We ran r2SCAN meta-GGA on V_O in amorphous In-Zn-O (In:Zn = 5:1 at. ratio) (174-atom model no. 2) (remark: a learned potential made the glass; not checked against measurements) and found that its percolation threshold energy for long-range hopping above the most stable site, charge state +2 is 1.06 eV. We ran DD-PBE0 on V_O defect in amorphous In-Ga-Zn oxide, In/Ga/Zn = 3/1/2 (mean over samples) (remark: a learned potential made the glass; not checked against measurements) and found that its percolation threshold energy for long-range hopping above the most stable site, charge state +2 is 1.47 eV. When H interstitial in amorphous In-Ga-Zn-O (In:Ga:Zn = 2:1:1) (171-atom model no. 8) is calculated with r2SCAN meta-GGA (remark: a learned potential made the glass; the activation energy is too high, to judge by measurements), the percolation threshold energy for long-range hopping above the most stable site, charge state +1 is 1.56 eV. We ran HSE06 hybrid DFT on interstitial hydrogen in amorphous indium zinc oxide (In:Zn = 1:5) (150-atom model no. 5) (remark: a learned potential made the glass; the activation energy is too high, to judge by measurements) and found that its percolation threshold energy for long-range hopping above the most stable site, charge state +1 is 1.23 eV. When an O vacancy in amorphous In-Zn oxide (In:Zn = 1:2) (156-atom sample no. 5) is calculated with HSE06 (relaxed in HSE06) (remark: a learned potential made the glass; not checked against measurements; the highest saddle's energy is only estimated), the percolation threshold energy for long-range hopping above the most stable site, charge state +2 is 1.12 eV. When oxygen vacancy in amorphous Ga₂O₃ (180-atom model no. 6) is calculated with DD-PBE0 (remark: a learned potential made the glass; not checked against measurements; corrected for the glass's own relaxation), the percolation threshold energy for long-range hopping above the most stable site, charge state +2 is 1.92 eV. When H interstitial in amorphous In-Ga-Zn-O (In:Ga:Zn = 2:3:1) (174-atom model no. 5) is calculated with HSE06 hybrid DFT (remark: a learned potential made the glass; the activation energy is too high, to judge by measurements), the percolation threshold energy for long-range hopping above the most stable site, charge state +1 is 1.56 eV. When interstitial hydrogen in amorphous indium gallium oxide (In:Ga = 1:1) (180-atom model no. 4) is calculated with HSE06 (relaxed in HSE06) (remark: a learned potential made the glass; the activation energy is too high, to judge by measurements; the highest saddle's energy is only estimated), the percolation threshold energy for long-range hopping above the most stable site, charge state +1 is 1.46 eV. We ran HISS on interstitial H in amorphous InGaZnO4 (168-atom sample no. 8) (remark: a learned potential made the glass; the activation energy is too high, to judge by measurements; corrected for the glass's own relaxation) and found that its percolation threshold energy for long-range hopping above the most stable site, charge state +1 is 1.53 eV. When interstitial hydrogen in amorphous indium zinc oxide (In:Zn = 1:3) (mean over samples) is calculated with HSE06 hybrid DFT (remark: a learned potential made the glass; the activation energy is too high, to judge by measurements), the percolation threshold energy for long-range hopping above the most stable site, charge state +1 is 1.40 eV. When interstitial hydrogen in amorphous indium gallium oxide (In:Ga = 3:1) (180-atom model no. 3) is calculated with r2SCAN meta-GGA (remark: a learned potential made the glass; the activation energy is too high, to judge by measurements), the percolation threshold energy for long-range hopping above the most stable site, charge state +1 is 1.22 eV. We ran HISS on an O vacancy in amorphous In-Ga-Zn oxide (In:Ga:Zn = 2:1:3) (162-atom sample no. 2) (remark: a learned potential made the glass; not checked against measurements; corrected for the glass's own relaxation) and found that its percolation threshold energy for long-range hopping above the most stable site, charge state +2 is 1.03 eV.